Au₃TaTe₄ (space group P4̄3m) was studied in r2SCAN+rVV10, where its ⟨q_Bader⟩(Au) equals -0.40 e, its ⟨q_Bader⟩(Ta) equals 1.45 e and its ⟨q_Bader⟩(Te) equals -0.07 e.

Ir₂SnZn (space group I4/mmm) was studied in r2SCAN, where its ⟨q_Bader⟩(Ir) equals -0.85 e, its ⟨q_Bader⟩(Zn) equals 0.65 e and its ⟨q_Bader⟩(Sn) equals 1.06 e.

Al₂MgTe₄ (space group P4̄2m) was studied in r2SCAN+rVV10, where its ⟨q_Bader⟩(Mg) equals 1.59 e, its ⟨q_Bader⟩(Al) equals 1.98 e and its ⟨q_Bader⟩(Te) equals -1.39 e.

Within r2SCAN, Ca₂Rh₂Sn (space group Immm) is found to have a ⟨q_Bader⟩(Ca) of 1.35 e, a ⟨q_Bader⟩(Rh) of -1.28 e and a ⟨q_Bader⟩(Sn) of -0.13 e.

Au₃Ga₄PdY₂ (space group P4̄m2) was studied in r2SCAN, where its ⟨q_Bader⟩(Y) equals 1.81 e, its ⟨q_Bader⟩(Pd) equals -0.73 e, its ⟨q_Bader⟩(Au) equals -1.35 e and its ⟨q_Bader⟩(Ga) equals 0.29 e.

As₂NPSr₆ (space group P2₁/c) was studied in r2SCAN+rVV10, where its ⟨q_Bader⟩(Sr) equals 1.38 e, its ⟨q_Bader⟩(As) equals -2.07 e, its ⟨q_Bader⟩(P) equals -2.06 e and its ⟨q_Bader⟩(N) equals -2.05 e.

Within r2SCAN, Ca2MgCu3Ga4 (space group P-4m2) is found to have a ⟨q_Bader⟩(Ca) of 1.39 e, a ⟨q_Bader⟩(Mg) of 1.48 e, a ⟨q_Bader⟩(Cu) of -0.67 e and a ⟨q_Bader⟩(Ga) of -0.56 e.

Fe₂O₅Pd (space group C2/c) was studied in r2SCAN+U, where its ⟨q_Bader⟩(Fe) equals 1.92 e, its ⟨q_Bader⟩(Pd) equals 1.53 e and its ⟨q_Bader⟩(O) equals -1.07 e.

Nb₃O₂₄Sc₁₁ (space group P1) was studied in r2SCAN, where its ⟨q_Bader⟩(Sc) equals 2.12 e, its ⟨q_Bader⟩(Nb) equals 2.88 e and its ⟨q_Bader⟩(O) equals -1.33 e.

Within r2SCAN+rVV10, P₂Ra₃S₈ (space group P3̄m1) is found to have a ⟨q_Bader⟩(Ra) of 1.57 e, a ⟨q_Bader⟩(P) of 1.69 e and a ⟨q_Bader⟩(S) of -1.01 e.

Within r2SCAN, Co₂Ge₄Y (space group Pnma) is found to have a ⟨q_Bader⟩(Y) of 1.63 e, a ⟨q_Bader⟩(Co) of -0.41 e and a ⟨q_Bader⟩(Ge) of -0.20 e.

NbPt6In (space group P4/mmm) was studied in r2SCAN, where its ⟨q_Bader⟩(Nb) equals 1.77 e, its ⟨q_Bader⟩(Pt) equals -0.48 e and its ⟨q_Bader⟩(In) equals 1.09 e.